{"compound": "Mg2HfZn3", "system": "(101) slab, ≈12-Å-thick layer, film plane {310} in the underlying cubic frame, outermost Mg exchanged for Ca", "method": "hybrid DFT (HSE06)", "theoretical band gap [eV]": 0.00}